Computed values

## PtAg<sub>2</sub>Au [R-3m]
r²SCAN results
remark: metallic, and in good metals electrons carry most of the heat
K/G: 3.65
longitudinal sound velocity: 3.72 km s⁻¹
shear sound velocity: 1.67 km s⁻¹
average elastic wave velocity v<sub>m</sub>: 1.88 km s⁻¹
θ<sub>D</sub>: 219 K
κ<sub>min</sub>: 0.60 W/mK